Relaxed structures from a DFT study of interstitial Cu at the In core of the perfect 60° dislocation in InP (F-43m)

They can include metastable forms and reference structures, such as a clean host or a free molecule. Learned potentials proposed many of the starting structures, and made any amorphous part.

The defect in the dipole's cell (CuIn288P288, charge -2, net moment 1 μB), relaxed in r2SCAN:
577
Lattice="19.6787 -20.5315 -0.9592 23.5939 20.5315 0.4259 0 0 16.707" pbc="T T T"
In 26.355 -2.979 -0.173
P 23.929 -3.833 -0.129
In 19.018 -2.973 -0.12
P 16.684 -3.886 0.016
P 21.715 -7.247 0.109
P 29.1 -7.169 0.114
In 24.123 -6.391 0.062
P 21.513 -17.52 0.229
In 23.97 -16.644 0.214
P 24.138 -14.077 0.228
In 26.585 -13.238 0.227
P 26.647 -10.653 0.184
In 21.78 -9.807 0.197
In 29.087 -9.778 0.207
In 16.902 -6.421 0.202
In 31.537 -6.204 0.246
P 31.578 -3.553 0.161
P 11.418 -0.629 0.232
In 16.793 -16.683 0.295
In 19.339 -13.237 0.274
P 19.38 -10.68 0.266
P 16.945 -14.126 0.356
In 14.616 -9.855 0.409
P 14.547 -7.324 0.414
In 12.055 -3.082 0.451
In 34.213 -2.902 0.499
P 12.24 -10.723 0.552
P 42.148 -0.453 0.614
In 37.47 0.425 0.645
In 9.828 -6.616 0.654
P 35.001 -0.415 0.715
P 7.414 -7.33 0.785
P 9.799 -4.127 0.805
P 37.992 2.952 0.802
In 5.378 -2.921 0.949
In 35.846 7.288 0.914
In 33.427 4.042 0.981
P 33.431 6.557 1.033
In 1.321 0.478 1.129
P 31.072 3.171 1.146
In 31.017 10.682 1.129
P 6.051 -0.435 1.157
In 8.576 0.396 1.169
P 9.212 2.91 1.194
In 28.65 7.366 1.199
P 28.614 9.892 1.231
In 11.792 3.62 1.27
In 26.423 3.906 1.319
P 11.772 6.265 1.252
P 26.294 6.45 1.295
In 14.192 7.208 1.338
P 14.22 9.816 1.31
In 23.886 10.704 1.325
In 26.357 14.164 1.322
P 14.902 -0.558 1.442
P 16.845 2.95 1.427
P 24.082 2.975 1.424
In 19.251 3.821 1.448
P 19.113 6.384 1.385
In 21.516 7.25 1.369
P 21.495 9.81 1.365
In 16.656 10.67 1.366
P 16.748 13.248 1.404
P 23.967 13.258 1.376
In 19.189 14.095 1.419
P 26.573 16.711 1.423
P 19.444 16.654 1.528
In 21.888 17.555 1.492
P 22.108 -0.455 1.64
In 17.243 0.401 1.594
In 24.472 0.435 1.602
P 29.294 -0.414 1.652
In 22.59 -2.984 1.896
P 20.222 -3.858 1.985
P 27.653 -3.787 1.971
In 15.482 -3.006 2.088
In 31.413 0.814 2.083
P 25.369 -7.232 2.171
In 20.478 -6.402 2.189
In 27.793 -6.356 2.178
In 30.105 -2.873 2.191
In 20.344 -16.655 2.323
In 22.936 -13.224 2.318
P 22.99 -10.659 2.289
P 30.281 -10.707 2.314
In 25.414 -9.804 2.266
P 18.1 -7.282 2.291
P 17.926 -17.566 2.377
P 20.519 -14.096 2.358
In 18.181 -9.828 2.358
P 32.719 -7.127 2.386
In 15.79 -13.246 2.455
P 15.8 -10.705 2.486
In 13.359 -6.483 2.516
In 35.199 -6.37 2.513
P 13.209 -3.963 2.517
P 35.36 -3.794 2.631
In 37.891 -2.991 2.637
In 11.047 -9.916 2.658
P 11.014 -7.406 2.724
P 38.564 -0.485 2.734
In 41.01 0.433 2.708
In 6.294 -6.435 2.892
In 8.783 -3.17 2.925
In 34.049 0.649 2.871
In 36.924 3.898 2.909
P 6.385 -3.9 3.018
P 37.001 6.432 2.988
P 34.532 3.146 3.053
In 32.249 7.366 3.138
P 2.463 -0.414 3.208
In 4.926 0.477 3.238
In 29.912 4.068 3.229
P 32.217 9.883 3.202
P 9.524 -0.726 3.287
P 5.48 3.007 3.259
In 7.989 3.812 3.279
P 8.106 6.396 3.28
P 29.849 6.581 3.277
In 10.572 7.206 3.327
In 27.445 10.741 3.332
In 13.549 0.262 3.411
P 13.131 2.845 3.379
P 27.602 3.082 3.407
P 15.456 6.361 3.434
In 25.101 7.302 3.391
P 17.877 9.8 3.449
P 25.067 9.849 3.405
In 13.006 10.778 3.367
P 27.489 13.278 3.398
In 15.55 3.778 3.49
In 22.879 3.842 3.511
P 22.728 6.399 3.457
In 17.878 7.228 3.469
In 20.294 10.663 3.455
P 20.39 13.225 3.492
In 22.798 14.119 3.472
In 25.459 17.602 3.519
In 27.96 0.563 3.613
P 20.497 2.969 3.55
P 23.051 16.673 3.556
P 18.51 -0.46 3.721
P 25.659 -0.452 3.71
In 20.881 0.425 3.71
In 26.174 -2.988 3.919
P 23.792 -3.859 4.007
In 19.013 -2.977 4.062
In 24.1 -6.403 4.244
P 16.68 -3.889 4.195
P 21.695 -7.263 4.287
P 29.086 -7.178 4.29
P 21.516 -17.522 4.403
In 23.972 -16.647 4.389
P 24.137 -14.081 4.405
In 26.584 -13.243 4.404
P 19.369 -10.69 4.443
P 26.642 -10.659 4.364
In 21.768 -9.82 4.376
In 29.081 -9.783 4.388
In 16.9 -6.424 4.38
P 31.441 -3.5 4.448
P 11.422 -0.627 4.413
In 16.785 -16.688 4.476
P 16.939 -14.133 4.533
In 19.332 -13.245 4.452
In 31.494 -6.152 4.455
In 14.616 -9.856 4.587
P 14.545 -7.326 4.592
In 12.064 -3.08 4.631
P 12.24 -10.722 4.73
In 34.144 -2.864 4.734
In 9.831 -6.614 4.832
P 42.165 -0.458 4.777
In 37.461 0.412 4.841
P 34.997 -0.404 4.948
P 7.416 -7.325 4.963
P 9.807 -4.125 4.985
P 37.987 2.942 4.983
In 5.373 -2.921 5.124
In 35.844 7.289 5.094
In 33.419 4.046 5.17
P 33.43 6.561 5.212
P 6.048 -0.434 5.332
In 8.575 0.396 5.345
In 1.332 0.476 5.298
P 31.049 3.226 5.313
In 31.018 10.689 5.306
P 9.212 2.911 5.371
In 11.794 3.621 5.447
P 11.774 6.266 5.429
In 28.65 7.375 5.378
P 28.615 9.9 5.409
In 26.41 3.928 5.495
P 26.29 6.468 5.477
In 14.192 7.215 5.5
In 21.52 7.251 5.549
P 14.22 9.825 5.451
P 21.495 9.812 5.542
In 16.656 10.676 5.525
In 23.888 10.702 5.505
P 16.749 13.253 5.541
In 26.356 14.164 5.5
P 14.908 -0.557 5.624
P 16.85 2.952 5.606
P 24.079 2.973 5.608
In 19.258 3.821 5.631
P 19.117 6.386 5.563
P 23.966 13.258 5.552
In 19.191 14.094 5.576
P 19.447 16.652 5.643
P 26.566 16.712 5.596
In 21.89 17.553 5.639
P 29.126 -0.265 5.708
In 31.419 0.726 5.712
P 22.103 -0.455 5.832
In 17.25 0.401 5.779
In 24.47 0.431 5.797
P 27.361 -3.85 6.015
In 22.576 -2.984 6.088
P 20.211 -3.861 6.174
In 27.77 -6.368 6.339
In 15.492 -3.005 6.273
In 29.659 -2.724 6.276
In 25.402 -9.819 6.447
P 25.35 -7.256 6.35
In 20.473 -6.407 6.37
In 20.35 -16.657 6.499
P 20.518 -14.1 6.534
In 22.934 -13.232 6.495
P 22.98 -10.671 6.466
P 30.288 -10.706 6.489
In 18.176 -9.834 6.537
P 18.096 -7.287 6.47
P 32.764 -7.167 6.518
P 17.936 -17.565 6.551
In 15.781 -13.257 6.632
P 15.795 -10.713 6.663
In 13.362 -6.481 6.695
In 35.235 -6.376 6.669
P 13.216 -3.96 6.699
In 11.049 -9.911 6.835
P 35.482 -3.813 6.751
In 37.968 -2.997 6.777
P 11.017 -7.402 6.902
P 38.623 -0.49 6.896
In 41.047 0.433 6.876
In 6.292 -6.434 7.07
In 8.781 -3.169 7.101
In 33.858 0.595 7.084
In 36.89 3.87 7.081
P 6.383 -3.899 7.194
P 34.501 3.09 7.228
P 36.992 6.411 7.164
In 32.246 7.378 7.312
P 2.46 -0.413 7.386
In 4.924 0.477 7.415
P 5.48 3.008 7.436
In 29.911 4.078 7.404
P 32.219 9.894 7.379
P 9.524 -0.725 7.463
In 7.989 3.813 7.456
P 8.107 6.397 7.457
P 29.848 6.595 7.456
In 10.572 7.209 7.505
In 27.446 10.74 7.514
In 13.023 10.758 7.523
In 13.55 0.263 7.589
P 13.132 2.846 7.555
P 27.59 3.131 7.595
P 15.454 6.367 7.601
P 22.73 6.401 7.64
In 17.876 7.235 7.641
In 25.106 7.298 7.583
P 17.871 9.809 7.617
P 25.067 9.848 7.589
In 20.289 10.67 7.629
P 27.488 13.278 7.577
In 22.792 14.124 7.645
P 20.505 2.971 7.735
In 15.55 3.783 7.663
In 22.888 3.845 7.698
P 20.382 13.234 7.661
P 23.039 16.679 7.721
In 25.451 17.603 7.691
In 27.977 0.634 7.79
P 18.521 -0.457 7.91
P 25.694 -0.451 7.9
In 20.894 0.426 7.907
In 26.157 -3.007 8.124
P 23.779 -3.862 8.211
In 19.03 -2.973 8.26
P 29.155 -7.132 8.445
In 24.101 -6.407 8.424
P 16.693 -3.884 8.383
P 26.661 -10.646 8.538
P 21.695 -7.263 8.467
P 21.521 -17.519 8.581
In 16.794 -16.683 8.648
In 23.976 -16.642 8.568
P 24.144 -14.075 8.582
In 19.335 -13.243 8.629
In 26.592 -13.232 8.581
P 19.37 -10.688 8.621
In 21.769 -9.819 8.554
In 29.099 -9.748 8.558
In 16.903 -6.42 8.56
P 32.069 -3.688 8.585
P 11.422 -0.626 8.59
P 16.943 -14.129 8.709
In 31.658 -6.246 8.657
In 14.621 -9.852 8.764
P 14.549 -7.322 8.77
In 12.062 -3.079 8.809
P 12.245 -10.715 8.906
In 9.83 -6.613 9.009
In 34.513 -2.94 8.975
P 42.169 -0.453 8.966
In 37.523 0.423 8.991
P 7.415 -7.324 9.141
In 29.652 -2.657 9.096
P 35.105 -0.42 9.051
P 9.805 -4.124 9.162
P 37.999 2.953 9.152
In 5.367 -2.921 9.299
In 33.438 4.075 9.323
In 35.854 7.298 9.265
P 33.438 6.584 9.384
P 6.045 -0.435 9.509
In 8.572 0.396 9.52
In 1.335 0.478 9.481
P 9.211 2.91 9.548
P 31.071 3.258 9.473
In 31.017 10.69 9.484
In 11.792 3.621 9.622
P 11.773 6.265 9.604
In 28.655 7.372 9.563
P 14.221 9.817 9.627
P 28.616 9.897 9.593
In 26.427 3.914 9.712
P 19.113 6.391 9.738
P 26.298 6.458 9.674
In 14.193 7.212 9.673
In 21.517 7.255 9.727
P 21.489 9.817 9.717
In 16.654 10.674 9.702
In 23.884 10.706 9.684
P 16.756 13.252 9.719
P 23.96 13.262 9.728
In 26.352 14.165 9.677
P 14.909 -0.555 9.802
P 29.244 -0.242 9.835
In 31.521 0.778 9.804
P 16.849 2.956 9.781
P 24.091 2.972 9.798
In 19.257 3.826 9.807
In 19.196 14.101 9.756
P 19.462 16.658 9.829
P 26.559 16.714 9.769
In 21.9 17.557 9.819
P 22.139 -0.452 10.028
In 17.25 0.405 9.958
In 24.51 0.431 9.978
P 27.57 -3.769 10.197
In 22.625 -2.979 10.315
P 20.248 -3.849 10.373
P 25.4 -7.218 10.516
In 20.481 -6.398 10.55
In 27.835 -6.322 10.491
In 15.491 -3.003 10.453
P 23 -10.652 10.641
In 25.423 -9.79 10.615
P 18.104 -7.279 10.65
P 17.94 -17.559 10.727
In 20.354 -16.65 10.676
P 20.526 -14.091 10.71
In 22.943 -13.217 10.671
P 30.29 -10.707 10.662
In 18.182 -9.826 10.715
Cu 31.718 -3.502 10.717
In 15.789 -13.249 10.809
P 15.802 -10.707 10.841
P 32.812 -7.243 10.759
In 13.361 -6.482 10.872
In 35.269 -6.408 10.875
P 13.216 -3.961 10.875
In 11.047 -9.914 11.011
In 38.066 -3.001 11.018
P 11.016 -7.404 11.079
P 35.627 -3.857 11.06
P 38.619 -0.476 11.09
In 41.047 0.439 11.067
In 33.964 0.6 11.127
In 6.288 -6.435 11.248
In 8.773 -3.169 11.276
In 36.905 3.885 11.252
P 37 6.423 11.337
P 6.375 -3.899 11.37
P 34.519 3.104 11.381
In 32.247 7.37 11.489
P 9.517 -0.726 11.64
P 2.463 -0.412 11.567
In 4.925 0.477 11.594
P 5.48 3.008 11.614
In 7.989 3.812 11.633
In 29.914 4.042 11.575
P 8.106 6.396 11.634
P 29.855 6.562 11.636
P 32.217 9.887 11.556
P 13.128 2.846 11.731
In 10.57 7.208 11.679
In 13.042 10.704 11.732
In 27.443 10.74 11.693
In 13.543 0.263 11.762
P 27.632 3.024 11.787
In 15.546 3.784 11.838
P 15.449 6.367 11.78
P 22.728 6.403 11.818
In 17.871 7.235 11.817
In 25.105 7.299 11.766
P 17.867 9.808 11.797
P 25.064 9.849 11.768
In 20.285 10.672 11.807
P 20.381 13.236 11.843
P 27.483 13.278 11.755
In 22.791 14.128 11.825
P 20.504 2.975 11.912
In 22.888 3.846 11.877
P 23.041 16.682 11.905
In 25.452 17.605 11.87
In 28.11 0.501 12.001
P 18.527 -0.453 12.086
P 25.768 -0.443 12.095
In 20.901 0.431 12.083
In 26.376 -2.955 12.332
P 23.947 -3.824 12.403
In 19.033 -2.969 12.439
P 21.724 -7.242 12.64
P 29.137 -7.147 12.627
In 24.134 -6.383 12.588
P 16.696 -3.881 12.56
In 23.976 -16.64 12.745
P 26.658 -10.646 12.712
In 21.783 -9.802 12.726
In 29.097 -9.759 12.73
In 16.904 -6.418 12.737
P 21.521 -17.517 12.76
In 16.793 -16.682 12.822
P 24.143 -14.073 12.759
In 19.341 -13.235 12.804
In 26.59 -13.232 12.757
P 19.383 -10.678 12.797
In 31.619 -6.266 12.822
P 11.416 -0.628 12.762
P 16.947 -14.126 12.886
In 14.619 -9.853 12.94
P 14.55 -7.322 12.946
P 31.867 -3.674 12.878
In 12.055 -3.081 12.981
P 12.243 -10.719 13.082
In 34.371 -2.934 13.11
In 9.827 -6.616 13.184
P 42.174 -0.451 13.151
P 34.999 -0.403 13.219
In 37.461 0.428 13.164
P 7.413 -7.329 13.316
P 9.799 -4.127 13.334
P 37.992 2.953 13.327
In 35.851 7.293 13.439
In 5.365 -2.921 13.478
In 33.448 4.049 13.49
P 33.437 6.562 13.557
P 6.044 -0.435 13.688
In 8.57 0.395 13.698
In 1.339 0.481 13.662
P 9.209 2.908 13.725
P 31.078 3.22 13.661
In 28.657 7.356 13.735
In 31.016 10.684 13.66
In 11.789 3.619 13.799
P 11.771 6.262 13.781
P 26.305 6.431 13.841
P 14.232 9.791 13.836
P 28.616 9.884 13.766
In 26.45 3.881 13.874
P 19.107 6.393 13.914
In 14.195 7.192 13.865
In 21.51 7.258 13.901
P 21.485 9.82 13.894
In 16.662 10.655 13.895
In 23.879 10.712 13.859
P 16.772 13.229 13.929
P 23.957 13.267 13.907
In 19.208 14.09 13.949
In 26.349 14.168 13.854
P 14.901 -0.556 13.973
P 16.841 2.958 13.956
P 24.101 2.968 13.97
In 19.247 3.829 13.979
P 26.556 16.716 13.951
In 21.934 17.555 14.025
P 29.332 -0.428 14.145
In 17.24 0.407 14.125
P 19.511 16.643 14.066
P 22.157 -0.453 14.193
In 24.532 0.43 14.158
P 20.278 -3.842 14.536
P 27.709 -3.783 14.484
In 22.666 -2.981 14.463
In 31.431 0.851 14.475
In 15.479 -3.003 14.622
In 30.171 -2.883 14.638
P 25.391 -7.222 14.694
In 20.491 -6.392 14.72
In 27.825 -6.357 14.692
In 22.941 -13.217 14.847
P 22.999 -10.652 14.817
P 30.284 -10.709 14.84
In 25.423 -9.795 14.791
P 18.112 -7.273 14.823
P 17.932 -17.562 14.903
In 20.349 -16.65 14.852
P 20.524 -14.091 14.887
In 18.188 -9.821 14.889
P 32.783 -7.215 14.938
In 15.796 -13.241 14.985
P 15.807 -10.699 15.016
In 13.358 -6.483 15.047
P 13.206 -3.963 15.048
In 35.246 -6.405 15.051
In 11.046 -9.917 15.187
P 35.516 -3.839 15.197
In 37.993 -2.997 15.183
In 41.022 0.438 15.235
P 11.013 -7.407 15.254
P 38.579 -0.475 15.252
In 6.291 -6.436 15.423
In 34.03 0.658 15.362
In 36.929 3.905 15.432
P 6.379 -3.901 15.545
In 8.776 -3.17 15.451
P 37.005 6.438 15.516
P 34.539 3.149 15.571
P 2.463 -0.411 15.749
In 32.253 7.361 15.664
P 32.216 9.879 15.731
P 9.519 -0.727 15.816
In 4.925 0.478 15.774
P 5.479 3.009 15.792
In 7.988 3.813 15.81
In 29.921 4.044 15.773
P 8.105 6.397 15.81
P 29.858 6.559 15.814
In 13.544 0.262 15.939
P 13.127 2.845 15.908
In 10.57 7.206 15.856
In 25.102 7.298 15.922
P 25.064 9.847 15.933
In 13.029 10.718 15.911
In 27.443 10.739 15.862
P 27.486 13.276 15.926
P 27.638 3.013 15.965
In 15.546 3.779 16.021
In 22.879 3.846 16.039
P 15.451 6.36 15.971
P 22.726 6.402 15.985
In 17.873 7.229 16.002
P 17.873 9.801 15.99
In 20.288 10.666 15.992
P 20.386 13.229 16.036
In 22.794 14.125 16.01
P 20.496 2.973 16.077
P 23.054 16.678 16.111
In 25.461 17.605 16.061
P 18.512 -0.456 16.246
In 20.884 0.428 16.234
In 28.096 0.49 16.21
P 25.758 -0.459 16.278
